Simulation summary

[DFT (PBEsol)] HfV₂C₂ [#71] (remark: doubtful: it relaxed to a cell whose proportions differ from the given one's by over 8%): density of states within about 0.4 eV of the Fermi level = 0.380 states/eV per atom
[rev-vdW-DF2] Sn3TeSe5 [R3], on the lattice of Pt3TeSe5: calculated band gap = 0.00 eV
[r2SCAN+SOC] Zr2CO [P4/mmm]: density of states within about 0.2 eV of the Fermi level = 0.356 states/eV per atom
[DFT (PBEsol)] Zn₃SSeTe [#8], strained +2.25% in shear between [001] and [010] (remark: doubtful): static dielectric constant = 10.6
[WC+SOC] ordered Hf₀.₅Ti₀.₅Al [#123]: density of states within about 0.2 eV of the Fermi level = 0.838 states/eV per atom, mean Fermi velocity = 3.940 10⁵ m/s
[r2SCAN+D4] K₄SiCN₄ [#12]: electron effective mass = 0.67 m_e
[DFT (PBEsol)] LiCa2PO [P4/mmm]: hole mass (harmonic mean over directions) = 0.164 m_e, shear modulus (Hill average) = 57.08 GPa, Young's modulus (Hill average) = 135.3 GPa, elastic constant C11 = 164.8 GPa, elastic constant C12 = 35.98 GPa
[GAM] HgIn₄Bi₄Se [#160]: volume = 42.0 Å³/atom
[DFT (PBEsol)] half-Heusler TiIrAs (remark: doubtful): electron effective mass = 0.25 m_e
[DFT-LDA] Zn2GaPN4 [I-4]: calculated band gap = 2.67 eV
[SOGGA] ScTi₂InC [#123]: calculated band gap = 0.00 eV
[hybrid DFT (HSE06)] InGa₂P₂Sb [#44], -1.5% [010] uniaxial strain: lattice constant a = 4.093 Å, lattice constant b = 4.068 Å, lattice constant c = 17.69 Å, density = 4.937 g/cm³, mean distance to the nearest neighbour = 2.468 Å, shortest distance from Ga to its first shell of neighbours = 2.417 Å
[MACE-MPA-0 (machine-learned potential)] TiNbP₂ [#164]: shear modulus (Hill average) = 107.4 GPa, Young's modulus (Hill average) = 268.5 GPa, elastic constant C11 = 256.2 GPa, elastic constant C12 = 101.5 GPa, elastic constant C13 = 143.2 GPa, elastic constant C33 = 364.7 GPa
[HISS+SOC] ordered Mg₀.₅Zn₀.₅Cu [#65], keeping the MgPd₂Zn lattice: density of states within about 0.2 eV of the Fermi level = 0.211 states/eV per atom, mean Fermi velocity = 14.40 10⁵ m/s
[hybrid DFT (HSE06)] Mg₅ScPd₃Zn₃ [#44]: volume = 17.1 Å³/atom
[DFT (PBEsol)] BaScCuTe₃ [#63] (remark: doubtful: the gap is so narrow that the bands may be crossed or inverted): calculated band gap = 0.07 eV